ωB97M-V/SMD//B3LYP-D4 run on the first intermediate in the aqueous cleavage of the Si-O bond of Si(OSi(OH)3)F2-OSi(OH)3 (a cluster model of SiO2) by acid hydrolysis with H3O⁺, 3 further explicit waters, etchant at 1 mol/L, associative path; at this point: adduct finished: Si-O Wiberg bond order (bond to the leaving group) = 0.69, IAO charge on the central Si atom = 2.01 e, net atomic charge of the leaving O from IAO population analysis = -1.02 e
ωB97M-V/SMD//B3LYP-D4 run on the fourth intermediate in the aqueous cleavage of the Si-N bond of Si(NHSiH3)F2-NHSiH3 (a cluster model of silicon nitride) by HF2⁻, 3 further explicit waters, etchant at 1 mol/L, associative path; at this point: adduct finished: Si-O Wiberg bond order (new bond) = 0.40